DFT results

Calculations on the gas-phase dissociation NEt → H2CN + CH3 (parent molecule: ethylnitrene) with CCSD(T)//ωB97X-D3(BJ) (remark: not checked against measurements) yield a ΔE_diss(0 K) of 0.89 eV.

Calculations on the reaction HfCp(NMe2)3 → C11H22HfN3* + H* (by C-H scission; HfCp(NMe2)3 = (cyclopentadienyl)tris(dimethylamido)hafnium) at a full inhibitor layer of methanesulfonic acid (bound by MeSO3H → CH3SO3* + ½ H2; 5.7 per nm²) on bare ruthenium(0001) (1.57 nm² cell, gas at 10 Pa) with transition-state theory on r2SCAN+rVV10 (remark: not checked against measurements; a higher saddle may lie on the way; an inhibitor lifts off the surface, over an unknown barrier; includes a rearrangement of the surface; the inhibitors move aside, over an unknown barrier; with estimated vibrations) yield a k_B T² d ln k/dT for the reaction from the adsorbed state at 250 °C of 1.22 eV, a log10 A (s⁻¹), reaction from the adsorbed state, 250 °C of 8.4, a log10 of the rate constant from the adsorbed state in s⁻¹ at 250 °C of -3.4 and a log10 of the reaction probability at 250 °C of -16.2.

With r2SCAN meta-GGA, we obtain for the 11 O atoms (those within 4 Å of the defect) at an O vacancy (charge 0; the missing O was bonded to 4 In; nearest metals In at 1.6 Å, In at 2.1 Å, In at 2.1 Å and In at 2.7 Å) in amorphous In2O3 (a-In2O3) (remark: not checked against measurements; a learned potential made the glass; it may ionize in a larger cell) a mean O 1s ΔBE (initial state, same atoms, defective minus defect-free) of -0.03 eV.

With r2SCAN meta-GGA, we obtain for InP (space group F-43m) doped with 6.1×10²⁰ cm⁻³ Mg occupying 3.12% of the In sublattice (periodic array of neutral dopants, at the undoped r2SCAN+rVV10 lattice) (remark: the same calculation in HSE06 missed its lab check) a SOC correction to m*_opt for the undoped host with rigid bands filled to the same hole density of 7 %.